Calculated properties

calcium platinum oxide CaPt3O6 in Cmmm, gap: HSE06, wavelength: 193, period: 100, width: 30, height: 150 by r²SCAN with the gap of HSE06, with independent particles -> n_film(193 nm) 2.15, thin-film extinction coefficient (k) at λ = 193 nm 1.36